Simulation summary

| crystal | space group | lab value | method | formation enthalpy [eV/atom] |
|---|---|---|---|---|
| Au1 Ba1 Gd1 Te3 | Cmcm, no. 63 | - | GGA-PBE | -1.27 |
| Ag2 Ba1 S2 | I4/mmm, no. 139 | - | HSE06 | -0.99 |
| defect chalcopyrite HgGa2Se4 | - | - | HSEsol | -0.62 |
| ScMn2Ga | Pmmn | - | r²SCAN | -0.22 |
| Bi1 Co1 Sb3 U2 | P-4m2, no. 115 | - | r2SCAN+rVV10 | -0.44 |
| wurtzite-derived ZnTiN2 | - | - | GGA-PBE | -0.84 |
| rock-salt EuS | - | formation enthalpy = -451.9 kJ/mol (cubic, 298 K) | r²SCAN | -2.46 |
| NaAs2O3Cl | R3m | - | r2SCAN+rVV10 | -1.49 |
| HgTe | Pm-3n | HgTe (cubic, F-43m): formation enthalpy = -32.2 kJ/mol, or -0.167 eV/atom (298 K) | r²SCAN | -0.10 |
| Fe3 K2 O6 | C2/m, no. 12 | - | r2SCAN+U | -1.62 |
| Fe1 Li1 Mn2 O4 | Pmn21, no. 31 | - | HSE06 | -1.94 |
| ScHfRh2 | Fm-3m | - | r²SCAN | -0.99 |
| In1 Pt4 Tm1 | F-43m, no. 216 | - | GGA-PBE | -0.78 |
| H6 Ir1 Mg1 Na1 | P3m1, no. 156 | - | r²SCAN | -0.41 |
| As1 K1 V1 | P4/nmm, no. 129 | - | r²SCAN | -0.52 |
| Cd1 H1 Sb1 Sr1 | P63mc, no. 186 | - | r²SCAN | -0.63 |
| C2 N2 O2 Zn1 | P-3m1, no. 164 | - | r2SCAN+rVV10 | -0.63 |
| Be4 Na1 P3 | R-3m, no. 166 | - | GGA-PBE | -0.35 |
| Br5 Pt2 Rb1 | C2/c, no. 15 | - | r2SCAN+rVV10 | -0.64 |
| Mn2Ge | P-62m | - | r²SCAN | -0.18 |
| Ni1 S4 V2 | Fd-3m, no. 227 | - | GGA-PBEsol | -0.87 |
| Ag1 Te2 Y1 | P-421m, no. 113 | - | GGA-PBE | -0.93 |
| O4 W1 Zn1 | Fd-3m, no. 227 | O4 W1 Zn1 (P2/c): formation enthalpy = -293 kcal/mol, or -2.12 eV/atom (298 K) | HSE06 | -1.87 |
| thenardite-type Cd2SiO4 | - | - | GGA-PBE | -1.82 |